BaSrIr2O6 in P3m1 by MACE-MPA-0 (machine-learned potential) (remark: doubtful: the cell and its end members may not have kept one structure) => energy of mixing from BaIrO3 and SrIrO3 in the P63mc structure 5.360 meV/atom